Computed values

compound  case  theory  remark  result
reaction Mo(PhEt)2* → Mo(cyclo[C(CHCH3)CHCHCHCHCH])(PhEt)* + H* on Mo(110) precovered with 0.6 PhEt per nm²  1.75 nm² cell, PhEt: ethylbenzene  harmonic transition-state theory on r²SCAN+rVV10//rev-vdW-DF2  the same calculation in rev-vdW-DF2 missed its lab check on clean surfaces' barriers; any barrier to entering the layer is left out; may be too fast, as any rise to the separated fragments isn't counted  common logarithm of the reaction probability per surface collision from the gas phase at 300 °C, layer blocking not included 0.0
RuO2* → RuO* + O* on Ru(0001) already carrying 3.9 × 10¹⁴ CO/cm²  simulation cell of 1.02 nm² in the surface plane  harmonic transition-state theory on rev-vdW-DF2  this method missed its lab check on clean surfaces' barriers; any barrier to entering the layer is left out  common logarithm of the reaction probability per surface collision from the gas phase at 300 °C, layer blocking not included 0.0
HCHO* → HCO* + H* on Ir(111) at a MeCp precoverage of 1.9 nm⁻²  simulation cell of 1.61 nm² in the surface plane  harmonic transition-state theory on optB88-vdW//rev-vdW-DF2  the same calculation in rev-vdW-DF2 missed its lab check on clean surfaces' barriers; any barrier to entering the layer is left out; the saddle is mainly another motion than the bond's breaking  common logarithm of the reaction probability per surface collision from the gas phase at 300 °C, layer blocking not included 0.0
the reaction (CH3)2NNH2* → N(CH3)2* + NH2* on Rh(111) precovered with 6.0 N per nm²  1.01 nm² cell  harmonic transition-state theory on optB88-vdW//rev-vdW-DF2  the same calculation in rev-vdW-DF2 missed its lab check on clean surfaces' barriers; the layer has a lower arrangement that the search missed; the layer rearranges into a higher form than its reference, and a lower one may exist; any barrier to entering the layer is left out  common logarithm of the reaction probability per surface collision from the gas phase at 300 °C, layer blocking not included 0.0
reaction AlH3(N(CH3)3)* → AlH3* + N(CH3)3* on Al-terminated θ-CuAl2(001) precovered with 8.2 Cl per nm²  simulation cell of 1.46 nm² in the surface plane  harmonic transition-state theory on optB88-vdW//rev-vdW-DF2  the same calculation in rev-vdW-DF2 missed its lab check on clean surfaces' barriers; the surface itself rearranges; any barrier to entering the layer is left out; no saddle, and the path may rise further; may be too fast, as any rise to the separated fragments isn't counted  common logarithm of the reaction probability per surface collision from the gas phase at 300 °C, layer blocking not included 0.0
surface reaction SiH4(ad) → SiH3(ad) + H(ad) on the Si termination of tetragonal MoSi2(112) in the presence of preadsorbed Si (16.9 atoms per nm²)  simulation cell of 1.24 nm² in the surface plane  harmonic transition-state theory on rev-vdW-DF2  this method missed its lab check on clean surfaces' barriers; the layer has a lower arrangement that the search missed; the surface itself rearranges; counts from the reactant's rearranged layer  log10 of the probability of reaction per surface impingement from the gas at 300 °C -2.7